* Hf₂SSe₃, Te atom occupying a Se lattice site (Te_{Se}) (site 1 of 3) in a sheet, 1 in 18: GGA-PBEsol substitution energy 0.83 eV
* MnCoTe₂ (P4̄m2), two-dimensional crystal, 1 layer: DFT-LDA (remark: doubtful) spin polarisation in the vicinity of the Fermi level -10.14 %
* YRhH6 (R-3m), Er substituting for Y, 1 in 4: SCAN+rVV10 (remark: doubtful: it includes the strain energy of another functional's geometry) substitution energy -0.46 eV
* Nb₅Ru (110) surface (P4/mmm), 4.5 Å film: HISS electronic density of states near the Fermi level (within about 0.2 eV) 0.799 states/eV per atom
* ZrNbTiGe₂ (Cmmm): r²SCAN E_form -0.73 eV atom⁻¹
* Cu₂C₃S₃ (P1̄), Si atom occupying a C lattice site (Si_{C}) (site 3 of 3), 8.33% Si: r²SCAN electronic density of states near the Fermi level (within about 0.4 eV) 0.218 states/eV per atom
* Mg₅Ni (101) surface (P4/mmm), 9.0 Å film: HISS (remark: doubtful) electronic density of states near the Fermi level (within about 0.2 eV) 0.369 states/eV per atom
* Ti₃Ni₂Si₄ (001) surface (C2/m), 6.8 Å film: GGA-PBEsol electron work function 4.11 eV
* MnFeCo₅ (P2/m): r²SCAN (remark: doubtful) E_form 0.03 eV atom⁻¹
* IrNi4 (I4/m), (110) surface, 11.9 Å film: optPBE-vdW electron work function 4.78 eV
* NbNi₆In (P4/mmm): r²SCAN lattice parameter along the a axis 3.669 Å, c lattice constant 7.318 Å, mass density 9.436 g/cc, ⟨dNN⟩ 2.555 Å, mean separation ⟨d⟩ between niobium and its 12 closest neighbors 2.559 Å
* Mg3In2Ga (Cmmm), (010) surface, 20.4 Å film: HSE electron work function 3.85 eV